Computed values

[RPBE] pyrite-type ZnS2: formation energy per atom = -0.28 eV/atom
[r2SCAN] Be3Al2Si6O18 (P6/mcc, no. 192): formation energy per atom = -3.07 eV/atom; vs measured: formation enthalpy = -9007 kJ/mol (beryl, 298 K)